Calculated properties

According to rev-vdW-DF2, the NBN adsorbate on Ru(0001) has a minimum adsorbate–surface N–Ru distance of 2.06 angstrom, a minimum adsorbate–surface B–Ru distance of 2.17 angstrom and a longest nitrogen-boron bond length in the adsorbate of 1.43 angstrom.